PBEsol gives TiCuZnGa (space group Pmmm) (remark: without LO-TO splitting) an ω_max(Γ) of 299 cm^-1.
PBEsol gives PtCu5 (space group P-62m, no. 189) (remark: without LO-TO splitting) an ω_max(Γ) of 246 cm^-1.
r2SCAN+D3(BJ)-ATM predicts that AsSeBr (space group P21/m, no. 11) (remark: without LO-TO splitting) has an ω_max(Γ) of 260 cm^-1.
r2SCAN predicts that SnMoGe2 (space group Pmc21, no. 26) (remark: without LO-TO splitting) has an ω_max(Γ) of 273 cm^-1.
HSE06 gives W2GaC (space group P63/mmc) (at 4.5 GPa) (remark: without LO-TO splitting) an ω_max(Γ) of 677 cm^-1.
r2SCAN predicts that YAgSeS (space group P3m1, no. 156) (-1% biaxial strain in the (0001) plane) (remark: without LO-TO splitting) has an ω_max(Γ) of 331 cm^-1.
HSE06+D3 predicts that Li2TeI6 (space group R-3) (remark: without LO-TO splitting) has an ω_max(Γ) of 235 cm^-1.
PBEsol gives cubic perovskite CsCaBr3 (space group Pm-3m) (-0.5% uniaxial strain along [001]) (remark: without LO-TO splitting) an ω_max(Γ) of 215 cm^-1.
PET-MAD-S 1.6 (machine-learned potential) predicts that Hf5AlN4 (space group I4/m, no. 87) (at 6 GPa) (remark: without LO-TO splitting) has an ω_max(Γ) of 595 cm^-1.
PBEsol predicts that La2PdSn3 (space group Cm, no. 8) (remark: without LO-TO splitting) has an ω_max(Γ) of 193 cm^-1.
PBEsol gives RaSrSTe (space group R3m, no. 160) (on the lattice of BaSrSTe) (remark: without LO-TO splitting) an ω_max(Γ) of 186 cm^-1.
PBEsol predicts that Sr3PdAs4 (space group Immm, no. 71) (remark: without LO-TO splitting) has an ω_max(Γ) of 241 cm^-1.
r2SCAN predicts that Ca3BeN2O (space group P4/mmm, no. 123) (remark: without LO-TO splitting) has an ω_max(Γ) of 1254 cm^-1.
r2SCAN+D3(BJ) gives Hf2TiSe6 (space group R-3) (+3% biaxial strain in the (0001) plane, other dimensions held) (remark: without LO-TO splitting) an ω_max(Γ) of 230 cm^-1.
PET-OMat-S (machine-learned potential) gives Ru3InSiGe (space group I4/mmm, no. 139) (remark: without LO-TO splitting) an ω_max(Γ) of 317 cm^-1.
HSE06 predicts that V3C2 (space group R-3c) (remark: without LO-TO splitting) has an ω_max(Γ) of 747 cm^-1.
HSE06 gives NbPt (space group Pmma) (remark: without LO-TO splitting) an ω_max(Γ) of 210 cm^-1.
r2SCAN predicts that HfSi3C4 (space group P-4m2, no. 115) (on the lattice of TiSi3C4) (remark: without LO-TO splitting) has an ω_max(Γ) of 914 cm^-1.
MACE-MPA-0 (machine-learned potential) gives Ca3La4O9 (space group R32, no. 155) (remark: without LO-TO splitting) an ω_max(Γ) of 568 cm^-1.
PBEsol gives ordered Ba0.5Ca0.5Eu2 (space group P4/mmm, no. 123) (remark: without LO-TO splitting) an ω_max(Γ) of 128 cm^-1.
r2SCAN predicts that Ba3Ag2Cd2As4 (space group P-3m1, no. 164) (on the lattice of Ba3Au2Cd2As4) (remark: without LO-TO splitting) has an ω_max(Γ) of 169 cm^-1.
PBEsol predicts that HgZn3S2Se2 (space group Amm2, no. 38) (remark: without LO-TO splitting) has an ω_max(Γ) of 296 cm^-1.
r2SCAN predicts that AgCuSc2S4 (space group I-42m, no. 121) (remark: without LO-TO splitting) has an ω_max(Γ) of 345 cm^-1.
r2SCAN predicts that WNi4 (space group I4/mmm) (on the lattice of WRh4) (remark: without LO-TO splitting) has an ω_max(Γ) of 160 cm^-1.
PBEsol gives inverse Heusler Mn2FeAl (space group F-43m, no. 216) (on the lattice of Mn2FeGa) (remark: doubtful; without LO-TO splitting) an ω_max(Γ) of 378 cm^-1.
HSE06 gives NbNiSn (space group F-43m, no. 216) (remark: without LO-TO splitting) an ω_max(Γ) of 224 cm^-1.
PBEsol gives InAl4N2P3 (space group R3m, no. 160) (+2% biaxial strain in the (10-10) plane) (remark: without LO-TO splitting) an ω_max(Γ) of 674 cm^-1.
PET-OMAD-S (machine-learned potential) predicts that LiLaSe2 (space group P-3m1) (remark: without LO-TO splitting) has an ω_max(Γ) of 293 cm^-1.
r2SCAN predicts that Cs2Na2SeTe (space group P4mm, no. 99) (remark: without LO-TO splitting) has an ω_max(Γ) of 180 cm^-1.
PET-OMat-S (machine-learned potential) predicts that Sc2AgGa3 (space group Pmm2, no. 25) (remark: without LO-TO splitting) has an ω_max(Γ) of 237 cm^-1.
r2SCAN predicts that Ti4ZrN4 (space group I4/m, no. 87) (remark: without LO-TO splitting) has an ω_max(Γ) of 567 cm^-1.
HSE06 predicts that LuTaO4 (space group P2/c, no. 13) (+2.4% uniaxial strain along [010], other dimensions held) (remark: without LO-TO splitting) has an ω_max(Γ) of 820 cm^-1.